| Compound | Symmetry | Functional | Result |
|---|---|---|---|
| dolomite-type SrSn(BO3)2 | R-3 | HSE06 | calculated least direct gap 6.29 eV; calculated band gap with spin-orbit coupling 5.77 eV; calculated least direct gap with spin-orbit coupling 6.28 eV |
| monoclinic C2H9Cl2N5 | P21/c | r2SCAN+rVV10 | electron mass (at 3° from a) 2.2 m_e; electron mass (along b) 2.8 m_e; electron mass (at 3° from the normal to the ab plane) 6.0 m_e |